Task: estimate the r2SCAN result for the Σ11 (441)/(-2-25)[1-10] asymmetric tilt grain boundary in fcc Ir.
Answer: closest Ir-Ir approach 2.45 Å